Calculated properties

Fm-3m Au(100) on F-43m GaN(110), fit 2
functional: r2SCAN+rVV10
remark: this method failed a lab check: work of separation
work of separation (WoS): 1.52 J/m²

film of Pd(111) [Fm-3m] on MgSb2O6(100) [P42/mnm], lattice match 2
functional: r2SCAN+rVV10
remark: this method failed a lab check: work of separation
work of separation (WoS): 1.38 J/m²

film of CaZnF4(001) [I41/a] on GeAsSe(001) [Pnna]
functional: r2SCAN+rVV10
work of separation (WoS): 0.361 J/m²
minimum interfacial distance: 3.02 angstrom
interface dipole barrier: 0.622 eV

film of FeNi3(100) [Pm-3m] on SrO(100) [Fm-3m]
functional: r2SCAN+rVV10
remark: this method failed a lab check: work of separation
work of separation (WoS): 1.58 J/m²